DFT-PBEsol gives an interstitial C atom in vanadium disilicide (space group P6_222) (remark: not checked against measurements) a formation energy relative to the most stable C site in the extreme Si-rich limit, where a native defect has zero formation energy of 0.79 eV.

G0W0@ωB97X-D3(BJ)//ωB97X-D3(BJ) gives gaseous Mg(NH2)(NEt2) (name: amido(diethylamido)magnesium) (remark: not checked against measurements) an IE of occupied level 8, numbered from the top with degenerate levels merged of 13.2 eV, an IE of occupied level 9, numbered from the top with degenerate levels merged of 13.9 eV, an IE of occupied level 10, numbered from the top with degenerate levels merged of 14.5 eV, an IE of occupied level 11, numbered from the top with degenerate levels merged of 15.1 eV, an IE of occupied level 12, numbered from the top with degenerate levels merged of 15.2 eV and an IE of occupied level 13, numbered from the top with degenerate levels merged of 15.7 eV.

r²SCAN+rVV10 gives the band of the symmetric N-C stretch of CH3 bonded to N (4 modes per cell) at the reacting site after the step Ti(NMe2)4 → Ti(NMe2)3* + NMe2* on bare Ir(111) (1.0 nm² cell) (remark: the product may have lower forms) a mean bond length ⟨r⟩ of the stretching bonds of 1.463 angstrom and a longitudinal Cartesian force constant between the bonded atoms of 18.1 eV/Å².

LAK on r²SCAN geometries predicts that an O atom (bonded to 1 In, 1 Ga and 2 Zn; 3.71 Å from the defect) at interstitial H (charge -1; as H on metal; nearest metals In at 1.9 Å, In at 2.5 Å, In at 2.5 Å, Zn at 2.5 Å and Ga at 2.7 Å) in amorphous oxide with a metal composition of In:Ga:Zn = 2:1:3 (remark: such values missed their lab check; a learned potential made the glass; usually not the lowest form at this charge) has a ¹⁷O QCC (C_Q) of 1.63 MHz.

DD-RSH-CAM predicts that a K dopant on a Zn site in zinc-blende ZnSe (remark: this method missed its lab check) has a most positive stable charge of 1 e and a lowest stable charge state of -1 e.

r²SCAN+rVV10 predicts that a shorted capacitor of polar (Pca21) Hf0.5Zr0.5O2 (111) between Rh(111) electrodes (6 cation planes thick, ordered alloy, fcc Rh strained to fit the film, abrupt single-domain model, polarization counted from cubic fluorite, with 1/2 O added for each outermost cation at its top interface, polarized away from the top interface, planes counted from the interface that the polarization points away from) (remark: not checked against measurements) has an avg. cation Bader charge, cation plane no. 1 of 2.65 e, an avg. cation Bader charge, cation plane no. 2 of 2.68 e, an avg. cation Bader charge, cation plane no. 3 of 2.68 e, an avg. cation Bader charge, cation plane no. 4 of 2.67 e, an avg. cation Bader charge, cation plane no. 5 of 2.67 e and an avg. cation Bader charge, cation plane no. 6 of 2.55 e.

DFT-HSE06 gives a Co dopant on an Al site in ordered In0.25Al0.75As (space group P-43m) (ordered alloy) (remark: this method missed its lab check on levels) a ZPL energy for electron capture by the 0 charge state of 1.89 eV, a relaxation energy E_rel (electron capture, initial charge 0) of 0.14 eV, an average phonon energy ⟨ħω⟩ for electron trapping at a defect of charge 0 of 27 meV, a lower-bound estimate of the Huang–Rhys parameter S for electron trapping in charge state 0 of 5.1, a classical CC-diagram barrier to nonradiative electron trapping by a defect of charge 0 of 5.53 eV and a free-to-bound emission peak (radiative electron capture, initial q = 0) of 1.75 eV.

LAK on r²SCAN geometries gives InP (F-43m) with Y on 1.56% of the In sites (3.1×10²⁰ cm⁻³) (periodic array of neutral dopants, at the undoped r2SCAN+rVV10 lattice, no spin-orbit coupling) (remark: not checked against measurements) a zone-folding-corrected conduction-band group velocity relative to the undoped band's, at the Fermi level that one electron per dopant would give of 0.98, a Bloch spectral weight of the unfolded CB where E_F would lie if each dopant donated one electron of 95 %, an Y character of the conduction band at the Fermi level corresponding to one electron per dopant of 1.4 % and a contribution of the replaced host atom to the conduction band before doping, at the Fermi level for one electron per dopant of 0.9 %.

r²SCAN ΔSCF gives Zr on Ga's site next to a vacancy of Ga in β-Ga2O3 (space group C2/m) (charge -2, on the Ga site with 4 O at 1.84 to 1.87 Å, atom: Zr with 6 O at 2.05 to 2.09 Å, part of the defect) (remark: such values missed their lab check, which had only other elements) a Zr 3d BE shift referenced to the zirconium-on-gallium defect with charge +1 of -1.72 eV, a Zr 3d BE shift due to initial-state effects, relative to the Zr-on-Ga defect at q = +1 of -1.76 eV and a core-hole screening contribution to the Zr 3d binding-energy shift with respect to substitutional Zr_Ga with charge +1 of 0.04 eV.

DD-PBE0 on HSE06 geometries predicts that an interstitial Co atom in diamond-cubic germanium (at the measured lattice, charge +1, spin 1, about Td symmetry, nucleus: Ge with 4 Ge at 2.45 to 2.49 Å and 1 Co at 2.53 Å, 2.53 Å from the atom with the most spin, mean of 4 alike) (remark: the isotropic part lacks core polarization) has a ⁷³Ge Fermi contact hyperfine interaction of -1.49 MHz and a uniaxial part (A∥ − A_iso)/2 of the Ge-73 hyperfine tensor of 0.60 MHz.

ωB97M-V/SMD//B3LYP-D4 gives aqueous-phase OH⁻ attack cleaving the Ti–N linkage of the TiF3-NHTi(OH)3 cluster representing an oxidized titanium nitride surface (3 additional explicit water molecules, 1 M etchant, hydrolysis) (remark: this method missed its lab check; no saddle was found, so a constrained structure stands in for it; includes the metal's uptake of water; the metal may hold too few waters; forms with a further bridge, which can be much lower, were left out) a G(TS) − ΣG(isolated reactants) for Ti–N bond cleavage at 25 °C of -120.8 kJ mol⁻¹.

DD-PBE0 on HSE06 geometries predicts that a Ge dopant on a Zr site adjacent to a missing O atom in monoclinic zirconium oxide (charge +1, spin 1/2, on the O site with 3 Zr at a mean 2.09 Å, about C1 symmetry, nucleus: O with 3 Zr at 2.04 to 2.21 Å, 2.81 Å from the atom with the most spin) (remark: this charge is never the stable one) has an isotropic part of the ¹⁷O hyperfine tensor of -31.2 MHz, an anisotropic ¹⁷O hyperfine coupling constant b (A∥ = a + 2b) of -7.99 MHz, a ¹⁷O quadrupole coupling constant of 1.26 MHz and an integrated spin magnetization in the atom's Voronoi volume of 0.066 electrons.